Simulation summary

crystal & space group & functional & remark & result \\
\hline
Ba$_{2}$KO$_{10}$Ta$_{3}$ & #107 & r2SCAN meta-GGA & - & cell volume per atom 15.0 Å^3/atom \\
BaCaCdSb2 & Cmc21 & HSE06 hybrid DFT & - & calculated bandgap energy 0.76 eV \\
F$_{7}$O$_{4}$Y$_{5}$ & #39 & r2SCAN0 & - & calculated smallest direct gap 7.65 eV; mass per unit volume 5.15 g/cc; ΔE vs. competing phases 25 meV per atom \\
TiNbHg8 & Pm-3m & r2SCAN meta-GGA & - & shear modulus G 16 GPa; E 43 GPa \\
BiIrMg & #216 & r2SCAN meta-GGA & - & cell volume per atom 21.8 Å^3/atom \\
BiLi$_{3}$O$_{4}$ & #12 & r2SCAN meta-GGA & - & mass per unit volume 5.96 g/cc; ΔE vs. competing phases 22 meV per atom; cohesive energy of the solid 3.95 eV/atom \\
Cr$_{4}$O$_{12}$Tl$_{3}$ & #146 & r2SCAN+U & - & calculated bandgap energy 2.21 eV \\
CaNi$_{2}$Si & #51 & DFT (PBEsol) & the magnetic order is undecided & magnetic moment per atom 0.22 μ_B/atom \\
NaCu4S4 & C2/m & r2SCAN meta-GGA & - & ΔE vs. competing phases 49 meV per atom; total DOS at the Fermi energy 0.88 per eV per atom \\
B$_{2}$Ba$_{2}$O$_{6}$Pb & #12 & AFQMC on cohesion (against r2SCAN) & - & AFQMC correction to the cohesive energy -0.02 eV/atom \\
Sr2Cu3O4Cl2 & I4/mmm & HSE06 hybrid DFT & - & calculated bandgap energy 2.46 eV \\
Al2B2P2O11 & Imm2 & r2SCAN meta-GGA & - & magnetic moment per atom 0.00 μ_B/atom \\